DFT results

Calculations on [Au(C3H4N2)2]⁺(aq) (linear, singlet, ligand bound by 2 ring N, protonated at ring N ×2; ligand, in any protonation state: pyrazole) with ωB97M-V/SMD//B3LYP-D4 with no outer waters yield a Wiberg bond order from Au to the ligand's ring N of 0.40.